Simulation summary

Crystal & Symmetry & System & Method & Remark & Result \\
\hline
rhombohedral Mo$_2$VAlO$_6$ & R$\bar{3}$, no. 148 & - & r²SCAN+U & the magnetic order is undecided & largest atomic moment 1.66 μB; magnetisation 0.22 T; lead of parallel spins over the best other order -266 meV per magnetic atom \\
orthorhombic BeFeB & Pnma, no. 62 & spin-unpolarized & r²SCAN & - & shear modulus 171 GPa; Young's modulus 423 GPa \\